First-principles data

## the gas-phase dissociative electron attachment e⁻ + CClBr → CBr + Cl⁻
PBE0-D3(BJ)//ωB97X-D3(BJ) results
remark: not checked against measurements
thermochemical onset at 0 K: -0.09 eV

## α-cristobalite SiO2(101) with 4.9 single silanols per nm², reaction O-H* + Mo(NtBu)2(NMe2)2 → O-Mo(NtBu)(NHtBu)(NMe2)2* (addition across a double bond), 1.63 nm² cell
rev-vdW-DF2//r2SCAN+rVV10 results
remark: not checked against measurements
adsorption energy of the reactant before it reacts (negative values mean binding): -1.05 eV
product energy referenced to the separated reactants: -1.20 eV
energy of reaction from isolated reactants to product, at the best site identified: -1.33 eV

## +2 charge state of the peroxide created when holes self-trap in amorphous In2O3, on atoms within a few Å of an O site at the top of the valence band, originally bonded to In at 2.06 Å, In at 2.15 Å, In at 2.17 Å, Fermi level at the conduction band minimum, against the perfect film
r2SCAN results
remark: a learned potential made the glass; not checked against measurements, and a related check on crystals missed; one site in one model
energy required to form the defect in charge state +2: 1.63 eV

## CH2CN on the (111) surface of nickel
optB88-vdW//rev-vdW-DF2 results
remark: the same calculation in rev-vdW-DF2 missed its lab check
formation energy referenced to gas-phase CH4, NH3 and H2: 2.74 eV

## C6* (chain) → CCCCC* + C* on Ir(111), chain-C6: a chain of bare carbon atoms
rev-vdW-DF2 results
remark: not checked against measurements
ΔE of reaction with adsorbates at infinite separation: -0.01 eV

## otherwise H-covered Si(110), band of the Ge-H stretch of GeH3 bonded to Si (one mode per cell) at the reacting site after the step GeH4(g) → GeH3* + H* (at two bonded surface atoms (bare Si and bare Si)), 1.3 nm² cell
rev-vdW-DF2 results
remark: the product may have lower forms
harmonic frequency: 2089 cm-1

## Si dangling bond bonded to two O atoms and one Si atom near the interface between SiO2 and Si(110), 1.4 Å into the amorphous SiO2 from interface 1, total charge 0, reaction: Si• + HCl → Si-Cl + H
r2SCAN+rVV10 + transition-state theory with a kT/h prefactor results
remark: one path at one site in one model; not checked against measurements
log10(kf/s⁻¹) with zero-point energy correction at 125 °C: 6.9
log10(kf/s⁻¹) with zero-point energy correction at 400 °C: 9.6
log10(k_rev/s⁻¹) with zero-point energy correction at 125 °C: 4.5
log10(k_rev/s⁻¹) with zero-point energy correction at 400 °C: 8.2

## Ru(CH2CHCH2)2(cod) adsorbed on Ru(0001), cod: 1,5-cyclooctadiene
rev-vdW-DF2 results
change in zero-point vibrational energy (ZPVE) upon adsorption: -0.12 eV
q_Bader(ads): -0.08 e
work function change upon adsorption at one adsorbate per 1.59 nm²: -1.18 eV
top harmonic vibrational frequency of the adsorbed species: 3109 cm-1

## a single Al adatom on bare TiN(100)
transition-state theory on r2SCAN+rVV10 results
remark: this method missed its lab check on barriers
hop frequency per pathway in the easiest direction at 25 °C: 16 s⁻¹
hop frequency per pathway in the easiest direction at 100 °C: 3100 s⁻¹
hop frequency per pathway in the easiest direction at 250 °C: 1.3e+06 s⁻¹
hop frequency per pathway in the easiest direction at 400 °C: 3.5e+07 s⁻¹

## monoclinic HfO2 in P21/c, Si on Hf's site next to a vacancy of O, charge -2, on the O site with 3 Hf at 2.04 to 2.14 Å
r2SCAN results
remark: such values missed their lab check
initial-state O 1s core-level binding energy shift relative to the pristine crystal for an atom 2.0 Å from the defect center: 0.08 eV
initial-state O 1s core-level binding energy shift relative to the pristine crystal for an atom 2.2 Å from the defect center: -0.19 eV
initial-state O 1s core-level shift (CLS, binding-energy scale) from the perfect lattice for one atom in the shell 2.9 Å from the defect center, ranked 3rd of the shell's 3 site classes by decreasing value: -1.10 eV
oxygen 1s initial-state chemical shift in binding energy, referenced to the perfect lattice, for the atom with the 2nd highest value among 3 distinct kinds lying 2.9 Å from the centre of the defect: -0.92 eV
initial-state O 1s BE shift vs. pristine bulk (one atom at 2.9 Å from the defect center, highest-valued of 3 distinct environments there): -0.17 eV
initial-state O 1s core-level binding-energy shift relative to the perfect crystal (single atom 3.0 Å from the defect center, lower value of the 2 inequivalent sites at that distance): -0.29 eV

## bare β-Si3N4(0001), surface N atom (bonded to H and 2 Si; 0.3 Å below the adsorbate-free surface's top heavy atom) beside reacted HBr (split into Br (on Si) and H (on N)), coverage 0.67 per nm²
PBEsol ΔSCF on r2SCAN+rVV10 geometries results
remark: its lab check passed, but had no case like this; the surface is metastable, as it has a lower form; other products may be lower
N 1s XPS peak position on a binding-energy scale zeroed at the adsorbate-free surface's vacuum level and calibrated with one measured line: 403.60 eV
XPS chemical shift of N 1s from the substrate component: 0.79 eV

## 3C-silicon carbide in F-43m, vacancy–O complex (Vac_Si–O_C), 3C polytype, charge 0, spin 1, about C3v symmetry, nucleus: C with 3 Si at 1.83 Å, with the most spin, mean of 3 alike
DD-PBE0 on HSE06 geometries results
¹³C Fermi contact term a: 63.9 MHz
dipolar part of the ¹³C hyperfine interaction, (A∥ − A_iso)/2: 22.7 MHz
Voronoi spin population of the atom: 0.521 electrons

## a-InGaZnO4 cooled at a rate of 3 × 10¹² K/s, Zn atom (bonded to 4 O; 3.96 Å from the defect) at an O vacancy holding one H (charge -1; as H on metal; the missing O was bonded to 2 In, 1 Ga and 1 Zn; nearest metals Zn at 1.7 Å, Ga at 1.7 Å, In at 2.0 Å, In at 2.3 Å and Zn at 3.2 Å)
HSE06 on r2SCAN geometries results
remark: such values missed their lab check; a learned potential made the glass; it may ionize in a larger cell; metals trap two of the electrons, and in HSE06 such forms are almost never as stable as charge +1
nuclear quadrupole coupling constant C_Q of ⁶⁷Zn: -21.6 MHz

## interstitial H in amorphous In-Ga-Zn oxide (In:Ga:Zn = 3:1:1)
HSE06 + transition-state theory with r2SCAN prefactors results
remark: a learned potential made the glass; the activation energy is too high, to judge by measurements
sample-to-sample spread (σ) of the diffusion activation energy Ea, q = +1, over 100–400 °C: 0.13 eV

## gaseous Sb(SiMe3)2, name: bis(trimethylsilyl)antimony
ωB97M-V//ωB97X-D3(BJ) results
remark: not checked against measurements
vertical ionisation energy (VIE): 7.41 eV
E(neutral) − E(anion) with both at the neutral equilibrium geometry: 1.54 eV
EA (adiabatic): 1.74 eV
anion VDE: 1.91 eV

## Fe migration along the Σ9 (221)[1-10] symmetrical tilt grain boundary in fcc Cu
PBEsol results
remark: the same calculation in r2SCAN missed its lab check
energy penalty for substitutional occupancy by Fe relative to its most stable state there: 0.00 eV
E(Fe_Cu + V_Cu pair) − E(most stable Fe state there): 0.70 eV
relative energy of the Fe interstitial or interstitialcy, referenced to the most stable Fe state there: 1.05 eV

## Si atom adsorbed on the mixed Si–Ti termination of FeB-type TiSi(001), ideal cut, lowest-energy termination
r2SCAN results
remark: not checked against measurements; this ideal face wouldn't be stable in equilibrium
effective energy of formation at 300 °C with respect to the bulk stoichiometric crystal: -0.01 eV

## the asymmetric 90.0° tilt grain boundary about [110], (-1 1 0)/(0 0 -1) in bcc Mo
r2SCAN results
remark: not checked against measurements
grain boundary energy: 1.8 J/m^2

## GaN(10-10) surface with one NH2 bonded to each topmost Ga atom and one H to each topmost N atom, reaction N-GaMe2* + NH2 → N-GaMe(CH2)* + NH3 (hydrogen abstraction by a radical; following N-H* + GaMe3 → N-GaMe2* + CH4; the grafted Ga is bonded to one N and one NH2 of the surface), 0.99 nm² cell
rev-vdW-DF2//r2SCAN+rVV10 results
remark: not checked against measurements
reaction energy with reactants and products at infinite separation: -0.43 eV
overall reaction energy at the most favourable site found (isolated reactants → isolated products): -0.49 eV
relative energy of the adsorbed product state before desorption (separated reactants = 0): -0.72 eV
desorption energy of the gas-phase product: 0.29 eV

## an isolated pair of neutral Ag and Hg atoms, lowest electronic state found, spin-unrestricted
scalar-relativistic r2SCAN results
total spin squared ⟨S²⟩ at an interatomic distance of 2.6 Å: 0.76

## gaseous Si(OMe)3(StBu)⁻, doublet, in loosely held pieces, anion of: (tert-butanethiolato)trimethoxysilane
ωB97X-D3(BJ) results
zero-point energy: 6.767 eV

## AlH2Cl on the (110) surface of tungsten
rev-vdW-DF2 results
remark: some starts fell apart, so it may be short-lived
shortest Al-W distance (adsorbate Al, surface W): 2.65 Å
shortest H-W distance (adsorbate H, surface W): 1.82 Å
Al-Cl bond length of the adsorbed species: 2.11 Å
Al-H bond length of the adsorbed species: 1.83 Å

## Cu9S5 in R-3m, r2SCAN structure
HSE06 + Boltzmann transport with a constant relaxation time results
remark: the same calculation in r2SCAN missed its lab check on Hall coefficients for a constant mean free path; so anisotropic that a polycrystal's value can lie far from the mean
ordinary low-field Hall coefficient RH for B ∥ a at 295 K (negative for electrons): 9.23 ×10⁻¹⁰ m³/C
ordinary weak-field Hall coefficient at 295 K with the field along the c axis (negative for electron-like carriers): 9.94 ×10⁻¹⁰ m³/C
directionally averaged low-field Hall coefficient R0 at T = 295 K: 9.47 ×10⁻¹⁰ m³/C

## reaction C5F12(g) + e⁻ → CF3CF2CFCF2CF3⁺(g, rearranged) + F⁻(g) + e⁻, parent molecule: perfluoropentane
ωB97M-V//ωB97X-D3(BJ) results
remark: not checked against measurements
thermochemical onset at 0 K: 10.75 eV